First-principles data

## zircon-type ZrSiO4, phosphorus interstitial (P_i)
G0W0@r2SCAN + r2SCAN relaxation energies results
remark: a lower state may be missing; the host's gap may be too narrow; not converged with the cell's size; not checked against measurements
transition level above valence band (+1/-1): 4.33 eV
transition level above valence band (-1/-3): 5.58 eV

## bixbyite indium oxide, substitutional tellurium impurity at the oxygen site (Te_O), μ_tot(q = +1) = 1 μB, μ_tot(q = 0) = 0 μB
HISS results
remark: one charge is never the lowest (negative U); this method missed its lab check
transition level above valence band (+1/0): 2.47 eV
transition level below conduction band (+1/0): 1.08 eV

## Ge4SeS3 (space group P-1), interstitial Ta, an ordered alloy
DD-RSH-CAM results
remark: a lower state may be missing; spin-orbit coupling matters here, and is left out; less sure for a partly filled d or f shell; this method missed its lab check
transition level above valence band (+3/+2): 0.86 eV
transition level below conduction band (+3/+2): 0.71 eV
transition level above valence band (+2/0): 0.91 eV
transition level below conduction band (+2/0): 0.66 eV
transition level above valence band (0/-1): 0.94 eV
transition level below conduction band (0/-1): 0.63 eV

## tantalum(V) nitride (space group Cmcm), substitutional scandium impurity at the tantalum site (Sc_Ta), Wyckoff position 4c, coordinated by 6 N at an average distance of 2.08 Å
DD-RSH-CAM results
remark: less sure for a partly filled d or f shell
transition level above valence band (+3/+2): 0.90 eV
transition level below conduction band (+3/+2): 1.41 eV
transition level above valence band (+2/-2): 1.03 eV
transition level below conduction band (+2/-2): 1.28 eV

## ferroelectric orthorhombic hafnium oxide, substitutional rhodium impurity at the hafnium site (Rh_Hf)
HSE06 results
remark: less sure for a partly filled d or f shell; the host's gap may be too narrow
transition level above valence band (-2/-3): 4.38 eV
transition level below conduction band (-2/-3): 1.72 eV

## Si_Sn in a puckered SnSe single layer without substrate
r2SCAN+rVV10 + spin-orbit coupling results
remark: one charge is never the lowest in HSE06 (negative U); an unsure charge correction; such values missed their lab check
transition level above valence band (+2/+1): 0.19 eV
transition level below conduction band (+2/+1): 1.11 eV
transition level relative to the vacuum level (+2/+1): -4.46 eV

## GaAl7N8 (space group Cm), Bi on Al's site, an ordered alloy, on the 4b site with 4 N neighbours at a mean 1.89 Å
r2SCAN with HSE06 band edges results
remark: spin-orbit coupling matters here, and is left out; a charge may not be stable; the host's gap may be too narrow
transition level above valence band (-1/-2): 5.13 eV
transition level below conduction band (-1/-2): 0.10 eV

## free-standing 2H-MoSe2 monolayer with an adsorbed Br atom
r2SCAN+rVV10 results
remark: such values missed their lab check
transition level above valence band (+1/0): -0.08 eV
transition level below conduction band (+1/0): 1.65 eV
transition level relative to the vacuum level (+1/0): -5.66 eV
transition level above valence band (0/-1): 0.83 eV
transition level below conduction band (0/-1): 0.74 eV
transition level relative to the vacuum level (0/-1): -4.75 eV

## ordered In0.5Al0.5P (space group P-4m2), substitutional iridium impurity at the aluminum site (Ir_Al)
DD-RSH-CAM results
remark: spin-orbit coupling matters here, and is left out; less sure for a partly filled d or f shell; a lower state may be missing
transition level above valence band (+1/0): 0.66 eV
transition level below conduction band (+1/0): 1.72 eV
transition level above valence band (0/-1): 1.32 eV
transition level below conduction band (0/-1): 1.05 eV

## beta-Si3N4 (space group P63/m), C on Si's site, net spin 0 μB at charge -2 and 1 μB at charge -3
DD-r2SCAN results
remark: one charge is never the lowest (negative U)
transition level above valence band (-2/-3): 5.80 eV
transition level below conduction band (-2/-3): 1.15 eV

## tetragonal BaTiO3 (space group P4mm), Er on Ba's site
DD-RSH-CAM results
remark: the perfect host is probably unstable at 0 K; this method missed its lab check; 4f levels left out
transition level above valence band (+1/0): 3.66 eV
transition level below conduction band (+1/0): 0.65 eV

## ordered Mg0.125Zn0.875Se (space group F-43m), palladium interstitial (Pd_i), alloy with ordered site occupancies
HSE06 results
remark: a lower state may be missing; less sure for a partly filled d or f shell; the host's gap may be too narrow; this method missed its lab check
transition level above valence band (+1/0): 0.82 eV
transition level below conduction band (+1/0): 1.68 eV

## ordered Ga0.75Al0.25P (space group P-43m), substitutional magnesium impurity at the gallium site (Mg_Ga), alloy with ordered site occupancies
HSE06 + a hydrogenic model with r2SCAN's band mass results
remark: not checked against measurements
transition level above valence band (0/-1): 0.08 eV
transition level below conduction band (0/-1): 2.21 eV

## an extra Ir atom in amorphous Y2O3, mean over cells' lowest sites
r2SCAN+rVV10 on r2SCAN geometries results
remark: not checked against measurements; a learned potential made the glass
transition level above valence band (+3/+2): 1.08 eV
transition level above valence band (+2/+1): 1.77 eV
transition level above valence band (+1/-1): 2.86 eV

## 4H-silicon carbide, nitrogen–nitrogen complex (N_i–N_i), charge-state-specific ground-state geometry
HSE06 results
remark: not checked against measurements
transition level above valence band (0/-2): 2.77 eV
pressure coefficient of the transition level's height above the valence band (0/-2): 2 meV/GPa
pressure coefficient of the transition level's depth below the conduction band (0/-2): 0 meV/GPa

## cubic diamond (carbon), beryllium–silicon complex (Be_C–Si_C), charge-state-specific ground-state geometry
DD-r2SCAN results
remark: the pair may not be bound
transition level above valence band (-1/-2): 4.63 eV
pressure coefficient of the transition level's height above the valence band (-1/-2): 8 meV/GPa
pressure coefficient of the transition level's depth below the conduction band (-1/-2): -2 meV/GPa

## α-Al2O3 (space group R-3c), Ge on Al's site next to Ge on Al's site, in its lowest form at each charge
DD-r2SCAN results
remark: the pair may not be bound; its two charges lie on unlike sites or axes; not checked against measurements
transition level above valence band (0/-2): 7.51 eV
pressure coefficient of the transition level's height above the valence band (0/-2): 37 meV/GPa
pressure coefficient of the transition level's depth below the conduction band (0/-2): 13 meV/GPa

## ordered Hf0.5Zr0.5O2 (space group Cmmm), substitutional rhodium impurity at the hafnium site (Rh_Hf)
DD-RSH-CAM results
remark: less sure for a partly filled d or f shell
transition level above valence band (0/-1): 2.19 eV
transition level below conduction band (0/-1): 4.33 eV
transition level above valence band (-1/-2): 4.36 eV
transition level below conduction band (-1/-2): 2.16 eV
transition level above valence band (-2/-3): 4.95 eV
transition level below conduction band (-2/-3): 1.57 eV

## tetragonal germanium dioxide, substitutional iridium impurity at the germanium site (Ir_Ge), μ_tot(q = 0) = 1 μB, μ_tot(q = -1) = 0 μB
r²SCAN results
remark: this method missed its lab check
transition level above valence band (0/-1): 2.12 eV
transition level below conduction band (0/-1): 0.39 eV

## gallium nitride, scandium–fluorine complex (Sc_Ga–F_i), μ_tot(q = +1) = 0 μB, μ_tot(q = 0) = 1 μB
r²SCAN results
remark: the same atoms are lower as another defect; one charge is never the lowest (negative U); one charge would lose its carrier to a band; this method missed its lab check
transition level above valence band (+1/0): -0.08 eV
transition level below conduction band (+1/0): 2.44 eV

## cubic Sc2O3 (space group Ia-3), Al on Sc's site next to N on O's site, in its lowest form at each charge
r²SCAN results
remark: its two charges lie on unlike sites or axes; not checked against measurements
transition level above valence band (+2/0): 1.24 eV
pressure coefficient of the transition level's height above the valence band (+2/0): -17 meV/GPa
pressure coefficient of the transition level's depth below the conduction band (+2/0): 25 meV/GPa

## YAl3N4 (space group Cm), substitutional rhenium impurity at the yttrium site (Re_Y), alloy with ordered site occupancies
r2SCAN with HSE06 band edges results
remark: spin-orbit coupling matters here, and is left out; less sure for a partly filled d or f shell; a charge may not be stable; the host's gap may be too narrow
transition level above valence band (0/-2): 3.51 eV
transition level below conduction band (0/-2): 0.20 eV

## hafnium silicate (space group I4_1/amd), substitutional gold impurity at the hafnium site (Au_Hf)
r2SCAN with HSE06 band edges results
remark: spin-orbit coupling matters here, and is left out; less sure for a partly filled d or f shell; a charge may not be stable; the carriers may be the host's own; the host's gap may be too narrow
transition level above valence band (+3/+1): 0.15 eV
transition level below conduction band (+3/+1): 7.09 eV

## interstitial W atom in a-SiOₓ (x = 1.5), averaged over the lowest-energy site in each cell
DD-PBE0 on r2SCAN geometries results
remark: not checked against measurements; the glass is a bond-switching model; charge or spin leaves the guest in some cells
transition level above valence band (+3/+2): 0.13 eV